First-principles data

With r²SCAN, we obtain for O diffusion along the coincidence interface of Mo(110) with N-terminated WC-type TaN(0001) (matched at 15:14 surface cells, rotated by 0.4°, TaN strained by 1.4% and -0.7%) (remark: this method missed its lab check; an idealized interface; metastable, as the host can rebuild around the defect) an energy of the interstitial O above the most stable state of O there of 0.00 eV.